DFT results

Crystal  System  Method  Remark  Result
reaction Ru(C2H5)Cp(CO)2(g) + 2 CH3OH(g) → Ru(s) + 7/2 C2H4(g) + 2 HCHO(g) + 2 CO(g)  -  r2SCAN+rVV10//rev-vdW-DF2  this method missed its lab check, putting depositions too far uphill  electronic energy of reaction 5.42 eV; reaction Gibbs energy at 200 °C with all gaseous species at partial pressures of 1 bar 1.63 eV; reaction Gibbs energy at 300 °C with all gaseous species at partial pressures of 1 bar 0.94 eV; reaction Gibbs energy at 400 °C with all gaseous species at partial pressures of 1 bar 0.26 eV
bare Pt(111) slab  reaction MoCl5 → MoCl4* + Cl* at a full inhibitor layer of acetic acid (bound by AcOH → C2H3O2* + ½ H2; 7.2 per nm²), 10 Pa gas pressure, 1.67 nm² cell  transition-state theory on rev-vdW-DF2//r2SCAN+rVV10  not checked against measurements; a surface atom is drawn up, over an unknown barrier; an inhibitor lifts off the surface, over an unknown barrier; an unconfirmed saddle; each molecule is taken to wait as the bound ion; includes a rearrangement of the surface; the adsorbed precursor is ionized, so this holds only at about one per cell; the inhibitors move aside, over an unknown barrier; with estimated vibrations  activation energy of the reaction from the adsorbed state, from the local Arrhenius slope at 400 °C 2.28 eV; log10(k/s⁻¹) from the adsorbed state at 400 °C -5.2; log10 of the forward turnover frequency in s⁻¹ at 400 °C, neglecting the reverse reaction -10.2
amorphous indium gallium zinc oxide with an atomic ratio of In:Ga:Zn = 1:1:4  O atom (neighbours Ga at 1.83 Å (which has 3 O), Zn at 1.99 Å (5 O), Zn at 2.07 Å (4 O), Zn at 2.14 Å (5 O); 2.78 Å from the defect) at interstitial H (charge -1; as H on metal; nearest metals Ga at 1.6 Å, Zn at 2.6 Å, Zn at 2.9 Å, Zn at 3.0 Å and Zn at 3.0 Å)  r²SCAN  such values missed their lab check; a learned potential made the glass; usually not the lowest form at this charge  C_Q (e²qQ/h) of ¹⁷O -3.77 MHz; EFG asymmetry parameter η 0.61
dissociation of adsorbed Ti(CH3)Cl2 into adsorbed TiCl2 and CH3 on the Si-terminated C54 TiSi2(111) surface  -  r2SCAN+rVV10//rev-vdW-DF2  this method puts whole depositions too far uphill; a pose that displaces a surface atom is lower  Δ_rE for separately adsorbed species -0.56 eV
•N≡Ga2Al center near the Si3N4 interface with polar Al0.25Ga0.75N surfaces  1.0 Å into the Al0.25Ga0.75N from interface 2, the N face, (000-1), of Al0.25Ga0.75N against Si3N4, total charge 0, reaction: N-H + H′2 → N-H′ + HH′  HISS  one path at one site in one model; an end point may not be fully relaxed; not checked against measurements  energy of the reaction's starting structure, taking the isolated uncharged passivated site plus H2 in vacuum as zero 0.81 eV
reaction NH3* + O* → NH2* + OH* on Al-terminated θ-CuAl2(001)  -  rev-vdW-DF2  this method missed its lab check  energy barrier measured from the isolated adsorbed reactants 0.96 eV
H2O adsorbed on Ge(111), with one Cl on each top Ge atom  coverage 0.80 per nm², intact  rev-vdW-DF2//r2SCAN+rVV10  not checked against measurements  adsorbate binding energy E_b (more negative = stronger binding) -0.12 eV
gas-phase reaction NBr → N + Br  -  ωB97M-V//PBE0-D3(BJ)  not checked against measurements  reaction enthalpy for bond cleavage at 298 K 206.4 kJ/mol; Gibbs free energy of reaction at 298 K and 1 bar 179 kJ/mol; Gibbs free energy of reaction at 500 K and 1 bar 159 kJ/mol; Gibbs free energy of reaction at 700 K and 1 bar 140 kJ/mol
Si2Cl6/α-cristobalite SiO2(101), single-silanol density 4.9 nm⁻²  intact molecule, surface coverage 0.61 nm^-2  HSE06-D3//r2SCAN+rVV10  the same calculation in r2SCAN+rVV10 missed its lab check  adsorbate binding energy E_b (more negative = stronger binding) -0.68 eV
C-doped InP (F-43m, 6.1×10²⁰ cm⁻³, 3.12% of P sites substituted)  ordered neutral dopants, lattice constants fixed at pristine r2SCAN+rVV10 values  r²SCAN  not checked against measurements  average linear lattice strain if the cell were allowed to relax -0.441 %; linear lattice dilation per unit dopant density -7.19 Å^3; theoretical band gap change due to dopant-induced lattice strain alone 0.077 eV
charge-compensated Gd-doped tetragonal HfO2 (P42/nmc) with Gd on 12.5% of cation sites and vacancies on 3.12% of O sites  coherent with the (111) plane of the polar phase at +2% biaxial strain, in its own most stable orientation, one SQS supercell (Hf28Gd4O62)  GGA-PBEsol  the same calculation in r2SCAN+rVV10 missed its lab check; the tetragonal cell is distorted, and is tetragonal only on average  one third of the trace of the static dielectric tensor at fixed strain 35.0; clamped static out-of-plane κ for a fourfold axis about 55° to the film normal 27.1; minimum principal value of the static relative permittivity tensor at fixed strain 26.1; median principal value of the static relative permittivity tensor, constant strain 34.1; largest principal low-frequency dielectric constant, clamped (fixed strain) 44.9
gaseous TaCl(OH)  name: chloro(hydroxo)tantalum  ωB97M-V//ωB97X-D3(BJ)  not checked against measurements; a ground state's spin is unsure  vertical ionization potential 7.54 eV; adiabatic IE 7.20 eV; electron affinity at the fixed neutral geometry 1.20 eV; adiabatic electron affinity 1.23 eV; negative-ion vertical detachment energy 1.26 eV